| Formula | Symmetry | Method | Result |
|---|---|---|---|
| triclinic Ni13V2 | P-1, #2 | DFT-r2SCAN | electrons per atom (filled shells, V 3d) 4.0; band centre from the Fermi level (filled shells, V 3d) -2.69 eV; electrons per atom (filled shells, Ni 3d) 8.8; band centre from the Fermi level (filled shells, Ni 3d) -2.26 eV |
| ZrMn3 | R-3m | DFT-r2SCAN | electrons per atom (filled shells, Zr 4d) 3.2; band centre from the Fermi level (filled shells, Zr 4d) -1.69 eV; electrons per atom (filled shells, Mn 3d) 5.6; band centre from the Fermi level (filled shells, Mn 3d) -2.94 eV |
| hexagonal InAuPr | P-62m, #189 | DFT-r2SCAN | electrons per atom (filled shells, Pr 5d) 2.2; band centre from the Fermi level (filled shells, Pr 5d) -2.35 eV; electrons per atom (filled shells, Au 5d) 9.5; band centre from the Fermi level (filled shells, Au 5d) -5.06 eV; electrons per atom (filled shells, In 5s) 1.2; band centre from the Fermi level (filled shells, In 5s) -5.70 eV |
| trigonal Cu2CeLaGe2 | P-3m1, #164 | DFT-r2SCAN | electrons per atom (filled shells, Ge 4p) 3.3; band centre from the Fermi level (filled shells, Ge 4p) -2.23 eV |
| rhombohedral Zn2Cu7Mg3 | R-3m, #166 | DFT-r2SCAN | electrons per atom (filled shells, Cu 3d) 9.8; band centre from the Fermi level (filled shells, Cu 3d) -3.19 eV; electrons per atom (filled shells, Zn 3d) 10; band centre from the Fermi level (filled shells, Zn 3d) -7.71 eV |
| EuMn2O5 | Pbam | r2SCAN+U | electrons per atom (filled shells, Eu 5d) 1.1; band centre from the Fermi level (filled shells, Eu 5d) -3.68 eV; electrons per atom (filled shells, Eu 4f) 6.2; band centre from the Fermi level (filled shells, Eu 4f) -1.23 eV; electrons per atom (filled shells, Mn 3d) 4.8; band centre from the Fermi level (filled shells, Mn 3d) -4.00 eV |
| monoclinic C12H18N2O4 | P21, #4 | r2SCAN+rVV10 | electrons per atom (filled shells, C 2p) 2.7; band centre from the valence band top (filled shells, C 2p) -4.84 eV; electrons per atom (filled shells, H 1s) 0.7; band centre from the valence band top (filled shells, H 1s) -4.98 eV; electrons per atom (filled shells, O 2p) 4.5; band centre from the valence band top (filled shells, O 2p) -3.26 eV |
| monoclinic Np2MnCl8 | C2/m, #12 | r2SCAN+U+rVV10 | electrons per atom (filled shells, Mn 3d) 5.2; band centre from the valence band top (filled shells, Mn 3d) -4.18 eV; electrons per atom (filled shells, Np 6d) 1.7; electrons per atom (filled shells, Np 5f) 4.2; band centre from the valence band top (filled shells, Np 5f) -0.32 eV; electrons per atom (filled shells, Cl 3p) 5.4 |
| swedenborgite Be4NaSbO7 | - | DFT-r2SCAN | electrons per atom (filled shells, Sb 5s) 0.7; band centre from the valence band top (filled shells, Sb 5s) -8.18 eV; electrons per atom (filled shells, Sb 5p) 1.1; band centre from the valence band top (filled shells, Sb 5p) -4.82 eV; electrons per atom (filled shells, O 2p) 5.1; band centre from the valence band top (filled shells, O 2p) -2.66 eV |
| orthorhombic Sn2Ga9In3 | Immm, #71 | DFT-r2SCAN | electrons per atom (filled shells, Ga 4p) 1.9; band centre from the Fermi level (filled shells, Ga 4p) -3.98 eV; electrons per atom (filled shells, Sn 5s) 1.4; band centre from the Fermi level (filled shells, Sn 5s) -6.58 eV; electrons per atom (filled shells, Sn 5p) 2.2; band centre from the Fermi level (filled shells, Sn 5p) -3.63 eV |
| cubic GaHfPt2 | Fm-3m, #225 | DFT-r2SCAN | electrons per atom (filled shells, Ga 4p) 2.4; band centre from the Fermi level (filled shells, Ga 4p) -4.34 eV |
| triclinic C18H14BrN3O2 | P-1, #2 | r2SCAN+rVV10 | electrons per atom (filled shells, N 2p) 3.1; band centre from the valence band top (filled shells, N 2p) -5.63 eV; electrons per atom (filled shells, Br 4p) 5.0; band centre from the valence band top (filled shells, Br 4p) -2.70 eV |
| tetragonal Al3ZnLa12 | P4/mmm, #123 | DFT-r2SCAN | electrons per atom (filled shells, Al 3p) 2.1; band centre from the Fermi level (filled shells, Al 3p) -1.20 eV |
| rhombohedral AcMo3B4O12 | R32, #155 | r2SCAN+U | electrons per atom (filled shells, Ac 6d) 1.0; band centre from the valence band top (filled shells, Ac 6d) -4.24 eV; electrons per atom (filled shells, Ac 5f) 0.4; band centre from the valence band top (filled shells, Ac 5f) -3.85 eV; electrons per atom (filled shells, Mo 4d) 4.0; band centre from the valence band top (filled shells, Mo 4d) -2.40 eV |
| orthorhombic AlCo2Ho2 | Immm, #71 | DFT-r2SCAN | electrons per atom (filled shells, Ho 5d) 2.2; band centre from the Fermi level (filled shells, Ho 5d) -2.17 eV; electrons per atom (filled shells, Co 3d) 7.9; band centre from the Fermi level (filled shells, Co 3d) -1.91 eV; electrons per atom (filled shells, Al 3p) 2.4; band centre from the Fermi level (filled shells, Al 3p) -2.57 eV |
| hexagonal Au3Ir2Ti3 | P-62m, #189 | DFT-r2SCAN | electrons per atom (filled shells, Ti 3d) 2.9; band centre from the Fermi level (filled shells, Ti 3d) -2.48 eV; electrons per atom (filled shells, Ir 5d) 8.0; band centre from the Fermi level (filled shells, Ir 5d) -3.39 eV; electrons per atom (filled shells, Au 5d) 9.6; band centre from the Fermi level (filled shells, Au 5d) -4.99 eV |